First-principles data

Calculations on the reaction [C2H3O2]* + MoF6 → F* + [C2H3O2]MoF5* at a full inhibitor layer of acetic acid (bound by AcOH + OH* → C2H3O2* + H2O; 5.4 per nm²), less one molecule per cell, on a-Al2O3 with a surface OH coverage of 7.2 per nm² (1.11 nm² periodic slab, gas held at 10 Pa) with transition-state theory on HSE06-D3(BJ)//r2SCAN+rVV10 (remark: not checked against measurements; from a constrained structure, not a true saddle; one patch of a glass that a learned potential made; the reference layer relaxed to a lower form; the slab has a lower form; with estimated vibrations) yield a log10[k(400 °C)/s⁻¹] for the adsorbed precursor state reacting of 4.4.
With r2SCAN-D4//ωB97X-D3(BJ), we obtain for the gas-phase dissociative electron attachment e⁻ + ZnEt(iPr) → Zn(iPr)⁻ + C2H5 (remark: not checked against measurements) an E_th (thermochemical, 0 K) of 1.77 eV.
Calculations on the reaction Al(C2H5)2* + TaBr5* → Al(C2H5)2Br* + TaBr4* on Al-terminated Al3Ta(110) with harmonic transition-state theory on rev-vdW-DF2 (remark: this method missed its lab check on barriers) yield a base-10 logarithm of the per-site reverse rate constant in s⁻¹ at 300 °C and unit coverages of -0.9.
With LAK + a wind-force scattering model, we obtain for a single Au self-diffusion hop by the vacancy mechanism in Au (space group Fm-3m) (jump vector (0, 0.5, 0.5) in fractional coordinates, jump length 2.92 Å) (remark: the same calculation in r2SCAN missed its lab check) a K (= Z*_w·ρ, j ∥ jump direction, negative along the electron flow) of -93 μΩ cm.
Calculations on an O atom (neighbours Ga at 1.89 Å (which has 4 O), Ga at 1.91 Å (5 O), Ga at 2.03 Å (4 O); 2.38 Å from the defect) at interstitial H (charge -1; as H on metal; nearest metals Zn at 1.6 Å, Ga at 1.8 Å, Ga at 2.7 Å, Ga at 3.4 Å and Ga at 3.4 Å) in amorphous 1:4:1 indium-gallium-zinc oxide with HSE06 on r2SCAN geometries (remark: such values missed their lab check; a learned potential made the glass; usually not the lowest form at this charge) yield a C_Q (e²qQ/h) of ¹⁷O of 5.94 MHz and an asymmetry parameter of the nuclear quadrupole interaction of 0.47.
With r2SCAN+rVV10, we obtain for polar orthorhombic (Pca21) Hf0.5Zr0.5O2 with La on 12.5% of the cation sites, Ti on 6.25% of the cation sites and compensating vacancies on 3.12% of the O sites (stress-free, one quasi-random Hf13Zr13La4Ti2O62 cell, uniform polarization reversal with oxygen crossing the cation planes, through Pbcm) (remark: includes an atom's hop to another site) a volume per cation site at the transition state of 34.34 Å³ and a theoretical electronic band gap (at the transition state) of 3.17 eV.
With PBEsol ΔSCF on r2SCAN+rVV10 geometries, we obtain for a surface Hf atom (bonded to 6 O and H; 1.6 Å below the adsorbate-free surface's top heavy atom) beside the adsorbed product of the step O-Hf(NEtMe)3* → O-HfH(NEtMe)2* + MeN=CHMe (earlier: Hf(NEtMe)4 binds at O-H and loses NEtMe as HNEtMe) on hydroxylated monoclinic HfO2(-111) surface (2.3 terminal OH/nm², 2.3 bridging OH/nm²) (coverage 0.76 × 10¹⁴ cm⁻²) (remark: its lab check passed, but had no case like this; the product may have lower forms; less sure for a transition metal in a compound) a Hf 4f7/2 binding energy shift relative to the substrate peak of -0.05 eV.
Calculations on missing oxygen atom in amorphous In-Ga-Zn oxide with In, Ga and Zn in the atomic ratio 2:1:3 (mean over 5 sites with 1 In + 1 Ga + 2 Zn around the O site, Fermi level at the conduction band minimum, against ½O2) with hybrid DFT (HSE06) (remark: a learned potential made the glass; not checked against measurements) yield an energy of formation for charge state +2 of 2.44 eV.